Computed values

* BaTaAsO2 [#123]: SevenNet-l3i5 (machine-learned potential) formation energy per atom -1.80 eV atom⁻¹
* Ba2LaNbO6 [#12], -2.4% isotropic strain within the (001) plane: r2SCAN min. optical phonon freq. at Γ (imag. as negative) 88.28 cm^-1
* Sb2S2Te [#139]: PBEsol atomic volume 24.5 Å³ per atom
* HfVSi4 [Amm2], +6.75% shear strain between [100] and [010]: PBE density of electronic states g(E) within roughly 0.2 eV on either side of the Fermi level 0.559 states/eV per atom, E_strain 21.27 meV per atom, shear component of the stress tensor 7.022 GPa
* CdZn3S2Te2 [#115], -0.8% isotropic strain within the (001) plane: LDA effective mass of electrons 0.10 m_0
* TaNbMo4P6 [#8]: PBE (remark: doubtful: the average over energy may be far from the value at the Fermi level itself, and can even change the other way) density of electronic states g(E) within roughly 0.4 eV on either side of the Fermi level 0.446 states/eV per atom
* MoWS2Te2, 2D form: r2SCAN computed minimum direct band gap 1.525 eV
* Ga6AlAs7 [#160], uniaxially strained by -3% along [1-100]: PBEsol harmonic mean of the directional hole effective masses 0.086 m_0, E_strain 7.411 meV per atom, longitudinal stress in uniaxial tension (+) or compression (−) -3.371 GPa
* CoAl3 [#123], uniaxial strain ∥ [100]: +2.4%, transverse dimensions constant: RPBE density of electronic states g(E) within roughly 0.2 eV on either side of the Fermi level 0.497 states/eV per atom, average Fermi velocity 5.463 10⁵ m/s, E_strain 5.291 meV per atom, longitudinal stress in uniaxial tension (+) or compression (−) 4.363 GPa
* W4S5Se3 [#156], -1.5% isotropic strain within the (0001) plane: GFN1-xTB (tight binding) harmonic mean of the directional hole effective masses 1.319 m_0, E_strain 5.773 meV per atom, avg. in-plane stress (+ = tension) -3.599 GPa
* Cs2NaFeF6 [#225], -4.5% isotropic strain within the (001) plane: mBJ computed band gap 3.56 eV
* Sc8AlInN10 [#83]: GLLB-SC computed minimum direct band gap 2.107 eV